Simulation summary

Within r²SCAN+rVV10, the reaction O-H* + MoO2Cl2 → O-MoO2Cl* + HCl at a full inhibitor layer of aniline (bound by aniline + OH* → C6H6N* + H2O; 4.5 per nm²), less one molecule per cell, on non-crystalline Al$_2$O$_3$ with 7.2 surface OH groups per square nanometer (1.11 nm² cell) (remark: not checked against measurements; from a constrained structure, not a true saddle; one patch of a glass that a learned potential made; the slab has a lower form) is found to have a transition-state energy referenced to the reactants at infinite separation of 0.00 eV and a transition-state energy relative to the adsorbed state of 0.62 eV.
Within B2GP-PLYP-D3(BJ)//ωB97X-D3(BJ), dissociative electron ionisation of an isolated CrOF$_3$ molecule giving neutral CrOF$_2$, F⁺ and 2 outgoing electrons (remark: not checked against measurements; spin-contaminated) is found to have a thermodynamic threshold energy at 0 K of 20.29 eV.
H$_2$O on α-SiO$_2$(0001) (quartz) with 9.7 F/nm² (coverage 0.70 per nm², intact) was studied in RPA+rSE@PBEsol//r²SCAN+rVV10 (remark: not checked against measurements), where its adsorption energy E$_{ads}$ (negative = exothermic) equals -0.31 eV.
Within CCSD(T)//PBE0-D3(BJ), the gas-phase reaction Mo(C2Me2)(CO)5 → Mo(C2Me2)(CO)4 + CO (C2Me2: 2-butyne) is found to have a bond dissociation energy at 298 K (as an enthalpy) of 90.7 kJ/mol.
Within HSE06+D3(BJ)//r²SCAN+rVV10, a 6-atom copper nucleus on the surface of monolayer MoTe$_2$ (lowest form found, unreacted with the surface) (remark: the same calculation in r2SCAN+rVV10 missed its lab check) is found to have a per-atom dissociation energy of the supported cluster into isolated adatoms of 0.73 eV, an E$_b$ = (E$_{slab}$ + n E$_{atom}$ − E$_{cluster}$/slab)/n of 2.34 eV and an energy to split into supported clusters of 4 and 2 atoms of 2.16 eV.
Within PBE0-D3(BJ), gaseous Nb(NtBu)(NEt2)3 is found to have a permanent electric dipole moment of 1.06 D, a highest occupied molecular orbital eigenvalue, ε$_{HOMO}$ of -5.56 eV, a calculated ΔE$_{HOMO}$-LUMO of 5.30 eV, a vibrational zero-point energy of 1424.1 kJ/mol, a S° at T = 298 K of 792 J/(mol K) and a harmonic frequency of the strongest IR band of 1317 cm⁻¹.
Within transition-state theory on optB88-vdW//r²SCAN+rVV10, the reaction HfCl4 → HfCl3* + Cl* at a full inhibitor layer of ethanol (bound by EtOH → C2H5O* + ½ H2; 5.9 per nm²) on bare Mo(110) slab (1.54 nm² cell, gas at 10 Pa) (remark: not checked against measurements; a higher saddle may lie on the way; from a constrained structure, not a true saddle; includes a rearrangement of the surface; the inhibitors move aside, over an unknown barrier; the top may be a constrained point on the way into the layer; with estimated vibrations) is found to have a log10 of the net rate per site in s⁻¹ at 150 °C, ignoring competing reactions of -7.0, a log10 of the net rate per site in s⁻¹ at 250 °C, ignoring competing reactions of -5.8 and a log10 of the net rate per site in s⁻¹ at 350 °C, ignoring competing reactions of -5.1.
Within transition-state theory on rev-vdW-DF2//r²SCAN+rVV10, the reaction O-H* + Ru(EtCp)2 → O-Ru(EtCp)* + EtCpH (Ru(EtCp)2 = bis(ethylcyclopentadienyl)ruthenium) on monoclinic ZrO$_2$(-111), hydroxylated (4.5 bridging OH per nm²) (1.33 nm² cell, gas at 10 Pa) (remark: this method missed its lab check on sticking probabilities; an upper limit) is found to have a log10 of the net rate per site in s⁻¹ at 150 °C, ignoring competing reactions of -12.7, a log10 of the net rate per site in s⁻¹ at 250 °C, ignoring competing reactions of -10.6, a log10 of the net rate per site in s⁻¹ at 350 °C, ignoring competing reactions of -9.2 and a log10 of the net rate per site in s⁻¹ at 450 °C, ignoring competing reactions of -8.2.
the N_O defect in a-In-Ga-O (In/Ga = 1/1) (at an O site originally bonded to Ga at 1.83 Å, In at 2.11 Å, In at 2.16 Å) was studied in HISS (remark: a learned potential made the glass; not checked against measurements, and a related check on crystals missed; one site in one model), where its reaction energy for filling the oxygen vacancy with ½N$_2$ (charge state 0 → -1, Fermi level at the CBM, negative if favorable) equals -0.75 eV and its reaction energy for filling the oxygen vacancy with ½N$_2$ (charge state +2 → -1, Fermi level at the CBM, negative if favorable) equals -2.31 eV.
Within ωB97M-V//r²SCAN+rVV10 with a CCSD(T) cluster correction, the etch step (*Si)2(*SiH)SiF + HCl(g) → (*Si)(*SiH)SiClF + *SiH (HCl breaking the Si-Si back bond) on Si(100)-(2×1), with one H on each dimer atom (1.18 nm² cell) (remark: not checked against measurements) is found to have an E$_{ads}$ of the reactant prior to reaction (more negative = stronger binding) of -0.28 eV and a reaction energy with the separated reactants as the zero of energy of -0.39 eV.
Within transition-state theory on HSE06-D3(BJ)//r²SCAN+rVV10, H2O adsorbed on a full inhibitor layer of (dimethylamino)trimethylsilane (bound by SiMe3(NMe2) + H* → SiC3H9* + C2H7N; 3.9 per nm²) on non-crystalline Ta$_2$O$_5$ with 4.7 surface OH groups per square nanometer (1.27 nm² cell) (remark: r2SCAN+rVV10 missed its lab check on layers' densities and losses; one patch of a glass that a learned potential made; the slab has a lower form) is found to have an E$_a$(molecular desorption, 250 °C) in the Arrhenius rate law of 0.55 eV, a 150 °C rate constant for desorption as the intact molecule, as log10(k/s⁻¹) of 9.9, a 250 °C rate constant for desorption as the intact molecule, as log10(k/s⁻¹) of 11.2, a 350 °C rate constant for desorption as the intact molecule, as log10(k/s⁻¹) of 12.0 and a 450 °C rate constant for desorption as the intact molecule, as log10(k/s⁻¹) of 12.6.
Within r²SCAN ΔSCF on r²SCAN+rVV10 geometries, a C atom (bonded to O and Mo; one of 6 alike) of intact adsorbed Mo(CO)6 on bare amorphous InGaZnO4 (coverage 0.86 per nm²) (remark: not checked against measurements; one small patch, and a learned potential made the glass) is found to have a core-level C 1s binding-energy shift (relative to C bonded to O and Mo in gaseous hexacarbonylmolybdenum) of -0.18 eV, an initial-state part of the C 1s shift (relative to C bonded to O and Mo in gaseous hexacarbonylmolybdenum) of 0.75 eV and a final-state (screening) part of the C 1s shift (relative to C bonded to O and Mo in gaseous hexacarbonylmolybdenum) of -0.93 eV.